Calculated properties

crystal; space group; case; theory; remark; result; experiment
TaAs₂; C2/m; strained +0.75% in shear between [010] and [001]; mBJ; -; "spectral reflectance at 589 nm 47.98 %; RI at 589 nm 4.792; k at 589 nm 1.818; RI at 193 nm 1.733; k at 193 nm 2.786"; -
GaSb3S3Te3; Pm; -0.5% uniaxial strain along [010]; MS-B86bl; -; "spectral reflectance at 589 nm 55.09 %; RI at 589 nm 4.543; k at 589 nm 3.121; RI at 193 nm 1.230; k at 193 nm 1.750"; -
Al2B3N3P2; I-4m2; -; DFT (PBEsol); -; "spectral reflectance at 589 nm 20.86 %; RI at 589 nm 2.065; k at 589 nm 1.021; RI at 193 nm 2.025; k at 193 nm 2.193"; -
CdGeP2; P-4m2; -; r2SCAN meta-GGA; -; "spectral reflectance at 589 nm 30.45 %; RI at 589 nm 3.318; k at 589 nm 0.660; RI at 193 nm 1.467; k at 193 nm 2.709"; CdGeP2 (chalcopyrite, I-42d): refractive index = 3.15 (at 10600 nm)
AgCu₂S₂O₁₀; C2/m; -; r2SCAN meta-GGA; doubtful: two programs disagree under PBEsol; spectral reflectance at 589 nm 12.34 %; -
Hf₂CN; C2/m; under 3 GPa pressure; r2SCAN meta-GGA; -; "spectral reflectance at 589 nm 44.36 %; RI at 589 nm 0.944; k at 589 nm 1.734; RI at 193 nm 2.524; k at 193 nm 1.769"; -
BaInSn₄; Immm; -; DFT (PBEsol); -; "spectral reflectance at 589 nm 70.28 %; RI at 589 nm 2.521; k at 589 nm 4.641; RI at 193 nm 0.528; k at 193 nm 1.974"; -
In₅GaN₃Sb₃; Pmm2; -; DFT (PBEsol); -; "spectral reflectance at 589 nm 33.67 %; RI at 589 nm 3.070; k at 589 nm 1.396; RI at 193 nm 1.067; k at 193 nm 1.916"; -
VSn2TaTe7Se; Pm; at 8 GPa; r²SCAN+D3(BJ); -; "spectral reflectance at 589 nm 49.40 %; RI at 589 nm 3.124; k at 589 nm 2.773; RI at 193 nm 1.507; k at 193 nm 2.195"; -
high-pressure clinoenstatite (MgSiO3); C2/c; +2% biaxial strain in the (100) plane; HSE06+BSE; -; "spectral reflectance at 589 nm 7.490 %; RI at 589 nm 1.754"; unstrained MgSiO3 (enstatite (orthorhombic)): refractive index = 1.65 (at 589 nm, single value)
SrPtSn; P2₁3; same cell size and shape as SrPtGe; DFT (PBEsol); -; "spectral reflectance at 589 nm 56.28 %; RI at 589 nm 2.691; k at 589 nm 3.316; RI at 193 nm 1.448; k at 193 nm 1.492"; -
NiSi; Pmmn; strained +1.12% in shear between [001] and [010]; optPBE-vdW; -; "spectral reflectance at 589 nm 55.85 %; RI at 589 nm 3.301; k at 589 nm 3.378; RI at 193 nm 1.519; k at 193 nm 2.725"; NiSi (Pnma): refractive index = 2.431 (at 590.4 nm, polycrystalline film)
USb2; P4/nmm; +1.5% uniaxial strain along [100]; MS1; doubtful: the cells may be in different spin or electronic states, so their differences needn't come from the stated change; "spectral reflectance at 589 nm 54.36 %; RI at 589 nm 3.288; k at 589 nm 3.229; RI at 193 nm 1.356; k at 193 nm 2.756"; -
Ca2GeSe4; Cmmm; -; DFT-LDA; -; "spectral reflectance at 589 nm 20.88 %; RI at 589 nm 2.623; k at 589 nm 0.368; RI at 193 nm 1.439; k at 193 nm 2.300"; -
Ni₈PdAu₃; P6̄m2; -; DFT (PBEsol); -; "spectral reflectance at 589 nm 66.78 %; RI at 589 nm 2.249; k at 589 nm 4.065; RI at 193 nm 1.335; k at 193 nm 1.636"; -
Ta4FeP; P4/mcc; +1.2% biaxial strain in the (001) plane; SOGGA; -; "spectral reflectance at 589 nm 56.61 %; RI at 589 nm 4.471; k at 589 nm 3.360; RI at 193 nm 1.930; k at 193 nm 2.680"; -
Au₄Hf₂Se₅S; Pm; -; DFT-LDA; -; "spectral reflectance at 589 nm 42.62 %; RI at 589 nm 3.713; RI at 193 nm 1.831; k at 193 nm 1.769"; -
HfPd₄Sn₃; R3̄m; -; LAK; -; "spectral reflectance at 589 nm 50.04 %; RI at 589 nm 3.507; k at 589 nm 2.787; RI at 193 nm 1.250; k at 193 nm 2.173"; -
Pb₂AlTaO₆; P4/mmm; same cell size and shape as Pb₂FeTaO₆; G0W0+BSE; -; "spectral reflectance at 589 nm 19.09 %; RI at 589 nm 2.552"; -
Pt₅Cu; Cmmm; -; DFT-LDA; -; "spectral reflectance at 589 nm 74.97 %; RI at 589 nm 2.073; k at 589 nm 4.867; RI at 193 nm 1.622; k at 193 nm 1.321"; -
Mg₄GaSn₅; P4/mmm; -; MS-PBEl; -; "spectral reflectance at 589 nm 75.84 %; RI at 589 nm 2.507; k at 589 nm 5.405; RI at 193 nm 0.221; k at 193 nm 1.987"; -
Cs₂PdHgBr₆; I4/mmm; -; LAK; -; "spectral reflectance at 589 nm 16.94 %; RI at 589 nm 2.329; k at 589 nm 0.364; RI at 193 nm 2.004; k at 193 nm 0.695"; -
Sr₂CoTaO₆; Fm3̄m; -; HSE06 hybrid DFT; -; "spectral reflectance at 589 nm 13.54 %; RI at 589 nm 2.164; k at 589 nm 0.000; RI at 193 nm 2.711; k at 193 nm 0.646"; -
Rb₂TeO₂F₄; I4/m; -; r2SCAN meta-GGA; -; "spectral reflectance at 589 nm 4.543 %; RI at 589 nm 1.542; k at 589 nm 0.000; RI at 193 nm 1.892"; -
WTe₂; Cmce; -; SOGGA11; -; "spectral reflectance at 589 nm 52.80 %; RI at 589 nm 3.205; k at 589 nm 3.079; RI at 193 nm 2.038; k at 193 nm 2.008"; -
V₅Ru₄Pt; P4/mmm; same cell size and shape as V₅Ru₄Co; DFT (PBEsol); -; "spectral reflectance at 589 nm 63.92 %; RI at 589 nm 5.077; k at 589 nm 4.400; RI at 193 nm 0.949; k at 193 nm 2.871"; -
CaYSe₂; R3̄m; +4.5% (0001) biaxial strain; LAK; -; "spectral reflectance at 589 nm 7.047 %; RI at 589 nm 1.264; k at 589 nm 0.560; RI at 193 nm 2.406; k at 193 nm 1.823"; -
FePtSe; P3̄m1; same cell size and shape as FeNiSe; rev-vdW-DF2; -; "spectral reflectance at 589 nm 61.08 %; RI at 589 nm 3.238; k at 589 nm 3.913; RI at 193 nm 1.775; k at 193 nm 1.998"; -
Lu₃ScSb₄; Pm3̄m; uniaxial ε_[111] = +3%, ε⊥ = 0; DFT (PBEsol); -; "spectral reflectance at 589 nm 44.92 %; RI at 589 nm 3.615; RI at 193 nm 1.478; k at 193 nm 2.074"; -
Au₆InSn; Cmmm; strained +0.75% in shear between [100] and [010]; r2SCAN meta-GGA; -; "spectral reflectance at 589 nm 74.06 %; RI at 589 nm 1.691; k at 589 nm 4.340; RI at 193 nm 1.185; k at 193 nm 1.764"; -
TaCoNi₂; Amm2; +3% (001) biaxial strain; TM; -; "spectral reflectance at 589 nm 61.58 %; RI at 589 nm 4.778; k at 589 nm 4.045; RI at 193 nm 1.106; k at 193 nm 2.399"; -
BaCo2F6; P-31m; -; HSE06 hybrid DFT; -; "spectral reflectance at 589 nm 3.323 %; RI at 589 nm 1.446; k at 589 nm 0.000; RI at 193 nm 1.509; k at 193 nm 0.000"; -